1. TaPd (P4/nmm, No. 129), Pt_Pd, 1 in 16: PBEsol substitution energy -0.56 eV
2. Cd3ZnS2Te2 (Pmm2, No. 25), P_Te (next to 2 Cd and 2 Zn), 1 in 8: r2SCAN substitution energy 1.36 eV
3. CaCu6O8 (Fm-3m, No. 225), Cl_O, 1 in 32: r2SCAN substitution energy 1.72 eV
4. Na2GaI3 (Immm, No. 71), S_I (site 2 of 2), 1 in 27: PBEsol substitution energy 1.27 eV
5. LiNbO3-type ZnGeO3 (R3c, No. 161), Rh_Zn, 1 in 8: HSE06 substitution energy 3.57 eV
6. LaPdIn4Ga2 (P4/mmm, No. 123), Cd_In, 1 in 16: SG4 substitution energy 0.04 eV
7. 6R-TaS2, Au_Ta (site 1 of 2), 1 in 8: PET-OMAD-S (machine-learned potential) (remark: doubtful: it includes the strain energy of another functional's geometry) substitution energy 4.57 eV
8. MgHg2STe2 (Cm, No. 8), Se_Te (next to 3 Hg and 1 Mg), 1 in 12: LDA (remark: doubtful: it includes the strain energy of another functional's geometry) substitution energy -0.22 eV
9. CdSe (Fm-3m, No. 225), Bi_Se, 1 in 16: PBEsol substitution energy 1.97 eV
10. AuCu2SbS4 (I-42m, No. 121), Cd_Au, 1 in 4: r2SCAN substitution energy -1.22 eV
11. tetragonal scheelite BiVO4 (I4_1/a, No. 88), P_Bi, 1 in 4: r²SCAN+SOC substitution energy 0.13 eV
12. YRhZn4 (F-43m, No. 216), La_Y, 1 in 4: HSE06 (remark: doubtful: it includes the strain energy of another functional's geometry) substitution energy 0.70 eV
13. Na2YBiTe4 (P2/m, No. 10), Sn_Bi, 1 in 4: HSE06 (remark: doubtful: it includes the strain energy of another functional's geometry) substitution energy 0.57 eV
14. RbCl (R3m, No. 160), Br_Cl (site 2 of 2), 1 in 14: HSE06 substitution energy 0.32 eV
15. SrBi2O6 (P-31m, No. 162), Ge_Bi, 1 in 6: MACE-MPA-0 (machine-learned potential) substitution energy -1.35 eV
16. CuHfNS (R-3m, No. 166), O_S, 1 in 8: r²SCAN+rVV10 substitution energy -0.75 eV